Computed values

SrMgAsH (P4/nmm)
functional: DFT-r2SCAN
avg. Bader charge (Sr): 1.50 e
avg. Bader charge (Mg): 1.58 e
avg. Bader charge (As): -2.32 e
avg. Bader charge (H): -0.76 e

CsNa2Y2(BO3)(PO4)2 (Cmcm)
functional: DFT-r2SCAN
avg. Bader charge (Cs): 0.91 e
avg. Bader charge (Na): 0.89 e
avg. Bader charge (Y): 2.31 e
avg. Bader charge (B): 2.40 e
avg. Bader charge (P): 3.87 e
avg. Bader charge (O): -1.59 e